Calculated properties

a calculation of effective masses (r²SCAN on HSE06's structure, without spin-orbit coupling) run on CaMgCu2As2 in P4/nmm finished: electron effective mass in the lightest direction = 0.67 m_0, electron effective mass in the heaviest direction = 1.27 m_0, electron DOS mass = 1.85 m_0, energy separation to the next conduction band at the CBM = 0.03 eV, minimum CB to CB+1 separation ΔE_min around the CBM = 0.00 eV, mean hole effective mass mh* = 0.22 m_0
a calculation of effective masses (r²SCAN on HSE06's structure, without spin-orbit coupling) run on KBiTe2 in R-3m finished: electron effective mass in the lightest direction = 0.13 m_0, electron effective mass in the heaviest direction = 1.65 m_0, electron DOS mass = 0.28 m_0, energy separation to the next conduction band at the CBM = 0.83 eV, minimum CB to CB+1 separation ΔE_min around the CBM = 0.75 eV, abs(Ec↑ − Ec↓) = 0.00 eV
r²SCAN+rVV10 run on Cs2TaOI5 in I4mm finished: electron effective mass in the lightest direction = 0.71 m_0, electron effective mass in the heaviest direction = 14.73 m_0, electron DOS mass = 1.65 m_0, energy separation to the next conduction band at the CBM = 2.19 eV, minimum CB to CB+1 separation ΔE_min around the CBM = 1.78 eV, lowest hole effective mass in any crystal direction = 0.75 m_0
r²SCAN+U run on rhombohedral La2NiMnO6 in R-3 finished: electron effective mass in the lightest direction = 1.12 m_0, electron effective mass in the heaviest direction = 1.40 m_0, electron DOS mass = 1.85 m_0, energy separation to the next conduction band at the CBM = 1.44 eV, minimum CB to CB+1 separation ΔE_min around the CBM = 1.19 eV, abs(Ec↑ − Ec↓) = 1.02 eV
r²SCAN run on Br4ClH3O2 in P1 finished: electron effective mass in the lightest direction = 0.83 m_0, electron effective mass in the heaviest direction = 6.56 m_0, electron DOS mass = 2.22 m_0, energy separation to the next conduction band at the CBM = 0.34 eV, minimum CB to CB+1 separation ΔE_min around the CBM = 0.22 eV, lowest hole effective mass in any crystal direction = 1.81 m_0
r²SCAN+rVV10 run on AuBa2Sb in Fm-3m finished: electron effective mass in the lightest direction = 0.20 m_0, electron effective mass in the heaviest direction = 0.20 m_0, electron DOS mass = 0.96 m_0, energy separation to the next conduction band at the CBM = 0.76 eV, minimum CB to CB+1 separation ΔE_min around the CBM = 0.60 eV, lowest hole effective mass in any crystal direction = 0.28 m_0
r²SCAN run on Cr5RbSe2Te6 in C2/m finished: electron effective mass in the lightest direction = 1.13 m_0, electron effective mass in the heaviest direction = 13.07 m_0, electron DOS mass = 2.05 m_0, energy separation to the next conduction band at the CBM = 0.23 eV, minimum CB to CB+1 separation ΔE_min around the CBM = 0.09 eV, lowest hole effective mass in any crystal direction = 0.54 m_0
r²SCAN run on LuTaO4 in P21 finished: electron effective mass in the lightest direction = 1.07 m_0, electron effective mass in the heaviest direction = 3.57 m_0, electron DOS mass = 3.31 m_0, energy separation to the next conduction band at the CBM = 0.00 eV, minimum CB to CB+1 separation ΔE_min around the CBM = 0.00 eV, lowest hole effective mass in any crystal direction = 1.64 m_0